Simulation summary

| Crystal | Symmetry | Method | Remark | B/G ratio | Longitudinal elastic wave velocity (v$_{l}$) [km s⁻¹] | Shear sound velocity [km s⁻¹] | Mean sound speed [km s⁻¹] | Debye temperature (Θ$_{D}$) [K] | Minimum phonon thermal conductivity [W m-1 K-1] |
|---|---|---|---|---|---|---|---|---|---|
| La$_{4}$CoRh | C2/m, No. 12 | r2SCAN meta-GGA | metallic, and in good metals electrons carry most of the heat | 2.49 | 2.46 | 1.26 | 1.41 | 134 | 0.28 |